Calculated properties

DD-PBE0 on r²SCAN geometries run on a-SiOₓ, x = 1.5, with a single In interstitial, charge state +3, EF at midgap, averaged over the lowest-energy site of each cell (remark: not checked against measurements; the glass is a bond-switching model) finished: solution energy (atomic In reference) = 3.57 eV